DFT results

reaction ZrCpCl3(g) + 7/6 Si3H8(g) → ZrSi2(s) + CpH(g) + 3/2 SiCl2(g) + 25/6 H2(g)
functional: optB88-vdW//rev-vdW-DF2
remark: this method missed its lab check, putting depositions too far uphill
electronic reaction energy: 3.10 eV
reaction free energy with each gas at 1 bar (200 °C): 0.49 eV
reaction free energy with each gas at 1 bar (300 °C): -0.01 eV
reaction free energy with each gas at 1 bar (400 °C): -0.50 eV

GaSb (F-43m), recoiling Sb atom, bonded to 4 Ga, 144-atom cell at 0 K, kicked along [0.75 0.4 1], 54° from pointing at a bonded neighbour, on a line that passes 1.4 Å from the Sb atom 4.1 Å ahead, one trajectory after a recoil of 13.1 eV
functional: HSE06 on r2SCAN geometries
remark: not checked against measurements
energy stored in the relaxed damage: 1.55 eV

amorphous InGaZnO4 slab bearing 6.9 OH per square nanometer of surface, band of the Ga-O stretch of O bonded to Ga and Si (one mode per cell) at the reacting site before the step O-H* + O-SiH2(NHtBu)* → (O)2SiH2* + tBuNH2 (earlier: SiH2(NHtBu)2 binds at O-H and loses NHtBu as tBuNH2), 1.2 nm² cell
functional: r2SCAN+rVV10
remark: one small patch, and a learned potential made the glass
mean length of the stretching bonds: 1.795 Å
Cartesian force constant between the bond's two atoms (along the bond): 17.7 eV/Å²
share of the named motion in the band: 60 %

dissociation of adsorbed CCHCHCHCHC into 2 adsorbed CHCHC on the Si-terminated Mo5Si3(110) surface
functional: optB88-vdW//rev-vdW-DF2
remark: the same calculation in rev-vdW-DF2 missed its lab check
activation barrier from the adsorbed reactant: 1.61 eV

glassy GeS2, reaction Ge-S + H2 → Ge-H + H-S of one molecule with one Ge-S bond, at one 2.14 Å bond picked for a low product, with the attacked Ge bonded to 3 S, and the leaving S to 2 Ge at an angle of 104° to the bond
functional: r2SCAN+rVV10
remark: this method missed its lab check on reaction energies; a learned potential made the glass; the attacked bond doesn't fully break
free energy of reaction (each gas at 1 bar, 25 °C): -0.16 eV
free energy of reaction (each gas at 1 bar, 400 °C): 0.33 eV
free energy of reaction (each gas at 1 bar, 900 °C): 0.98 eV

HfO2:La (tetragonal P42/nmc, 12.5 cat.% La, compensating V_O at 3.12% of O sites, dopants sequentially filling adjacent cation planes ⊥ polar-phase c axis), stress-free, Hf28La4O62 cell
functional: LDA
remark: not checked against measurements; the tetragonal cell is distorted, and is tetragonal only on average
shortest edge of the pseudocubic cell: 5.071 Å
middle edge of the pseudocubic cell: 5.103 Å
longest edge of the pseudocubic cell: 5.129 Å

OH-terminated α-cristobalite SiO2(101) with 4.9 single Si-OH groups per nm², band of the O-H stretch of weakly hydrogen-bonded OH bonded to Hf and Si (one mode per cell) at the reacting site after the step O-HfCl3* + H → O-HfCl2* + HCl (earlier: HfCl4 binds at O-H and loses Cl as HCl), 1.6 nm² cell
functional: PBEsol
remark: not checked against measurements; the product may have lower forms
infrared intensity (per cell, field normal to the surface): 1.7 km/mol

CHCC(a) → CH(a) + C2(a), Ti5Si3(0001), Si/Ti termination
functional: rev-vdW-DF2
remark: this method missed its lab check; the program warned about an electronic state
activation barrier from the adsorbed reactant: 1.44 eV

amorphous InGaZnO_x (In/Ga/Zn molar ratio 1/3/2), O atom (bonded to 1 In, 1 Ga and 1 Zn; 2.85 Å from the defect) at interstitial H (charge -1; as H on metal; nearest metals In at 1.8 Å, In at 2.3 Å, Ga at 2.4 Å, Ga at 2.7 Å and Ga at 3.1 Å)
functional: r2SCAN
remark: not checked against measurements; a learned potential made the glass; usually not the lowest form at this charge; includes a lasting rearrangement of the glass; without the cell's charged background, about 0.2 eV higher per unit of positive charge; with the core hole its sign may differ
initial-state O 1s binding-energy shift (relative to its element's mean in the defect-free film): -0.24 eV
initial-state O 1s binding-energy shift (relative to the same atom without the defect): 0.33 eV

amorphous Ga-Zn oxide (Ga:Zn = 1:2), Ga atom (bonded to 4 O; 3.86 Å from the defect) at an O vacancy holding one H (charge +1; as H on metal; the missing O was bonded to 2 Ga and 1 Zn; nearest metals Ga at 2.1 Å, Zn at 2.3 Å, Ga at 2.4 Å, Ga at 3.0 Å and Zn at 3.2 Å)
functional: r2SCAN
remark: such values missed their lab check; a learned potential made the glass; includes a lasting rearrangement of the glass
quadrupole coupling C_Q of ⁷¹Ga: 22.0 MHz
field-gradient asymmetry η: 0.07

Hf(NH2)(HI)I3(a) → Hf(NH2)I3(a) + HI(a), HfN(100), Hf/N termination
functional: optB88-vdW//rev-vdW-DF2
remark: the same calculation in rev-vdW-DF2 missed its lab check; freeing the products takes more than this barrier; only an estimate, as no saddle converged; a reactant or product has no intact minimum
activation barrier from the adsorbed reactant: 0.15 eV

short-circuited Ru(0001)/Hf0.5Zr0.5O2(111)/Ru(0001) capacitor with a polar Pca2_1 film, 6 cation planes thick, ordered alloy, hcp Ru strained to fit the film, abrupt single-domain model, polarization counted from cubic fluorite, with Mg in place of all the outermost cations and 1 O removed for each outermost cation at its top interface
functional: RPBE on r2SCAN+rVV10 geometries
remark: not checked against measurements; such voltages were far off in lab checks, mostly with the wrong sign
built-in voltage (top electron barrier minus bottom, at zero displacement field): 0.77 V

amorphous Al2O3 on an amorphous InGa3Zn2O8 substrate, O atom (bonded to 1 Ga at 1.84 Å and 2 Zn at 1.89 to 1.92 Å; 2.7 Å from the defect's centre; 1.4 Å into the amorphous InGa3Zn2O8 from the interface) at a Ga vacancy with added H (charge -2; 1.6 Å into the amorphous InGa3Zn2O8 from the interface) in a stack
functional: r2SCAN ΔSCF on HSE06 geometries
remark: atoms' shifts narrowly missed their lab check; one small model of the interface; includes a wider rearrangement of the stack; atoms move off their sites
core-level O 1s binding-energy shift (relative to the same atom without the defect): -1.00 eV

metathesis reaction ZrCl4 + SiF4 → ZrCl3F + SiClF3 in the gas phase
functional: r2SCAN-D4//ωB97X-D3(BJ)
remark: not checked against measurements
reaction enthalpy at 298 K: 32.3 kJ/mol

vacant O site near the amorphous Al2O3/monolayer WSe2 interface, 4.1 Å into the amorphous Al2O3 from interface 1, at a site bonded to 4 Al
functional: r2SCAN+rVV10
remark: one site in one model; one charge is only metastable; the glass itself may hold the carrier; includes a wider rearrangement of the stack; not converged with the cell's size; an unsure charge correction; a lower structure may be missing; the same calculation in HSE06 missed its lab check
transition level above valence band of monolayer WSe2 (+2/+1): 2.39 eV
transition level above valence band of monolayer WSe2 (+2/0): 1.95 eV

wurtzite gallium(III) nitride (P63mc, No. 186), Pd atom occupying a Ga lattice site (Pd_Ga), charge 0, spin 3/2, about C3v symmetry, nucleus: Ga with 4 N at 1.95 to 1.96 Å, 5.18 Å from the atom with the most spin
functional: PBEsol on HSE06 geometries
quadrupole coupling eQVzz/h of ⁶⁹Ga: 3.14 MHz
net spin on the atom (in its Voronoi cell): 0.001 electrons

interstitial W atom in organosilicate glass (SiCOH) with CH3:Si = 1:1, charge +1, Fermi level at mid-gap, mean over cells' lowest sites
functional: HSE06 on r2SCAN geometries
remark: not checked against measurements; the glass is a bond-switching model
solution energy (against a free W atom): -2.14 eV

amorphous InGaZnO_x (In/Ga/Zn molar ratio 1/4/1), Ga atom (bonded to 6 O at 1.84 to 2.12 Å), defect-free, quenched sample 8
functional: r2SCAN
remark: such values missed their lab check; a learned potential made the glass
quadrupole coupling C_Q of ⁷¹Ga: -26.1 MHz
field-gradient asymmetry η: 0.13

x = 1.75 composition of a-SiOₓ modeled by Si40O70, reaction Si-Si + HBr → Si-Br + H-Si of one molecule with one Si-Si bond, mean over 3 typical bonds
functional: r2SCAN on r2SCAN+rVV10 geometries
remark: barely checked against measurements; the glass is a bond-switching model; probably about 0.2 eV too low, to judge by coupled cluster on molecules; many such bonds gave no path
transition-state energy (relative to the free gas and the empty glass): 2.36 eV
activation barrier (from the molecule's lowest state beside the bond): 1.46 eV

copper (Cu) (Fm-3m, No. 225), cleavage fracture on a (111) plane decorated with Ag_Cu substitutional defects, 2.01 Ag per nm² or 1 per 9 primitive cells of the plane, neutral cell, cut between atomic planes 2.06 Å apart, with Ag on the relaxed surface after cleaving
functional: r2SCAN
Bader charge of Ag: -0.13 e
shortest Ag-Cu distance: 2.589 Å
height of Ag above the outermost host atom: 0.31 Å

amorphous In-Ga-Zn oxide (In:Ga:Zn = 1:3:6), Zn atom (bonded to 4 O; 3.93 Å from the defect) at interstitial H (charge -1; as H on metal; nearest metals Zn at 1.6 Å, Zn at 1.7 Å, Zn at 2.8 Å, Zn at 2.8 Å and Ga at 2.9 Å)
functional: r2SCAN
remark: such values missed their lab check; a learned potential made the glass; usually not the lowest form at this charge; includes a lasting rearrangement of the glass
quadrupole coupling C_Q of ⁶⁷Zn: 23.3 MHz
field-gradient asymmetry η: 0.82

one O atom on free-standing monolayer h-BN with a four-atom hole (one N and its three neighbours), at its deepest site
functional: HSE06-D3(BJ) on r2SCAN+rVV10 geometries
remark: bonds of the sheet break open
net spin moment: 2 μB
size of the largest atomic moment that opposes the main one (in its PAW sphere): 0.40 μB
size of the largest atomic moment (in its PAW sphere): 0.48 μB
calculated gap between the filled and empty levels at Γ (in a periodic sheet of 68 atoms): 0.82 eV

CH3CHI on I-precovered Ir(111) (4.8 I/nm²), 1.03 nm² cell
functional: rev-vdW-DF2
remark: an adsorbed state may be short-lived
shortest bond from adsorbate C to surface Ir: 2.06 Å
shortest bond from adsorbate I to surface Ir: 2.68 Å
longest C-H bond length within the adsorbate: 1.11 Å
C-C bond length within the adsorbate: 1.51 Å
C-I bond length within the adsorbate: 2.27 Å

HZO (HfZrO4) (Pc, No. 7), S atom occupying an O lattice site (S_O), polar orthorhombic phase, Hf and Zr in alternate (001) planes, charge -1, spin 1/2, on the O site with 1 Hf and 2 Zr at a mean 2.11 Å, about C1 symmetry, nucleus: Zr with 7 O at 2.09 to 2.22 Å, 3.19 Å from the atom with the most spin
functional: r2SCAN on HSE06 geometries
remark: hardly checked against measurements for such a metal; much of the isotropic part may be the PAW potential's error; the isotropic part is numerically unsure by about 3 MHz; the orbital term is left out, and may be large; the isotropic part lacks core polarization; in a test radical the isotropic part was over 25% off the all-electron value
isotropic ⁹¹Zr hyperfine coupling a: 33.3 MHz

aqueous half-reaction [VO2F(OH)]⁻ + H2O + e⁻ ⇌ [VOF(OH)3]²⁻
functional: ωB97M-V/C-PCM//B3LYP-D4 with no outer waters and a literature proton hydration energy
remark: the same calculation in ωB97M-V/SMD missed its lab check
standard reduction potential vs SHE: -0.48 V

β-Ga2O3 (C2/m), Ca on Ga's site next to Fe on Ga's site, in its lowest form at each charge
functional: DD-r2SCAN
remark: the supercell may bias an open shell's anisotropy; not checked against measurements
slope of the formation energy with tensile biaxial strain in the (001) plane (charge +1, Fermi level at the valence band top): -179 meV/%
slope of the formation energy with tensile strain under uniaxial stress along [100] (charge +1, Fermi level at the valence band top): -23 meV/%

amorphous InGaZnO_x (In/Ga/Zn molar ratio 2/3/1), O atom (neighbours Zn at 1.96 Å (which has 4 O), In at 2.11 Å (5 O), In at 2.23 Å (6 O), In at 2.46 Å (5 O); 2.14 Å from the defect) at an O vacancy (charge +2; the missing O was bonded to 2 In and 1 Ga; nearest metals In at 1.7 Å, Ga at 2.1 Å, In at 2.5 Å, Ga at 2.8 Å and Zn at 3.0 Å)
functional: LAK on r2SCAN geometries
remark: such values missed their lab check; a learned potential made the glass; includes a lasting rearrangement of the glass; the sign means little, as η is near 1
quadrupole coupling C_Q of ¹⁷O: -1.36 MHz
field-gradient asymmetry η: 0.98

amorphous Si3N4 with 4.3 F and 4.3 NH per nm², etch step (*N)3SiF + CH3F(g) → (*N)2SiF2 + *N(CH3) (CH3F breaking the Si-N back bond), at the Si that starts bonded to F at 1.58, N at 1.73, N at 1.77 and N at 1.80 Å, whose 1.80 Å bond breaks, 1.16 nm² cell
functional: r2SCAN+rVV10
remark: its edge-sharing tetrahedra may be unusually reactive; one patch of a glass that a learned potential made; one site of one small amorphous model; the surface is metastable, as it has a lower form
zero-point correction to the reaction energy (from the separated reactants to the product): 0.12 eV

amorphous In-Zn oxide (In:Zn = 1:5), H atom (neighbours Zn at 1.75 Å (which has 2 O), Zn at 1.87 Å (3 O); nearest O at 2.94 and 3.02 Å) at an O vacancy holding one H (charge 0; as H on metal; the missing O was bonded to 1 In and 3 Zn; nearest metals Zn at 1.7 Å, Zn at 2.0 Å, Zn at 2.2 Å, In at 2.7 Å and Zn at 3.2 Å)
functional: HSE06 on r2SCAN geometries
remark: not checked against measurements; a learned potential made the glass
isotropic ¹H hyperfine coupling: 121 MHz
principal ¹H hyperfine value (smallest in size): 117 MHz
principal ¹H hyperfine value (middle in size): 118 MHz
principal ¹H hyperfine value (largest in size): 126 MHz

aqueous oxidation of the Si-Si bond of SiH2(OH)-SiH2BH3⁻ (a cluster model of boron-doped silicon) by peracetic acid, 3 further explicit waters, etchant at 1 mol/L, a second alternative to the lowest path found, one-step oxidation
functional: r2SCAN-D4/SMD//B3LYP-D4
remark: this method missed its lab check
Gibbs energy barrier at 25 °C (largest rise from the reactants or any minimum reached first): 49.1 kJ/mol

perovskite CaTiO3 with 1 Zn substituting for Ti and 1 O vacancy per 8 formula units, lowest arrangement found, stress-free, space group P1, pseudocubic axes a ≤ b ≤ c
functional: r2SCAN+rVV10
remark: not checked against measurements; includes local shifts around the defects
mean polar displacement of Ti along a: 0.006 Å
mean polar displacement of Ti along b: 0.049 Å
mean polar displacement of Ti along c: 0.012 Å

hafnia (HfO2) (Pca21, No. 29), Mg–Ta defect pair (Mg_Hf–Ta_Hf), charge 0, spin 1/2, about C1 symmetry
functional: HSE06
remark: this charge is never the stable one; the electron may be partly the host's own
net spin on all the Hf atoms: -0.03 electrons
net spin on all the Mg atoms: -0.01 electrons
net spin on all the O atoms: 1.03 electrons
net spin on all the Ta atoms: 0.00 electrons